DFT results

crystal & space group & system & functional & theoretical electronic band gap [eV] & lab value \\
\hline
Zn2SSe & P-4m2 & +2.25% biaxial strain in the (001) plane, other dimensions held & HSE06@PBE & 2.50 & - \\
WS2 & P63/mmc & - & r2SCAN & 0.99 & band gap = 1.35 eV (2H, bulk) \\